Computed values

When a (100) slab of tetragonal zirconium trialuminide (8.0 Å thick film) is calculated with PBEsol, the nearest-neighbor distance averaged over all atoms is 2.811 angstrom, the vertical distance between the film's topmost and bottommost nuclei is 6.260 angstrom and the shortest interatomic distance d_min is 2.773 angstrom.